Simulation summary

With r²SCAN, we obtain for a neutral oxygen monovacancy (V(O)) in PbGeO₃ (R3̄) (O-rich) a ΔE_f of 3.40 eV. With r2SCAN+rVV10, we obtain for a (010)-oriented seligmannite PbCuAsS₃ surface (remark: may be polar) a surface formation energy of 0.49 J/m². Calculations on the (301) surface of ScMnPt2 (I4/mmm) with r²SCAN yield a work function of 3.82 eV. Calculations on FeAs₃O₆ (Cmc2₁) with r2SCAN+U yield a ρ of 3.96 g/cm3 and an E_hull (compound itself excluded from the hull) of 205 meV/atom.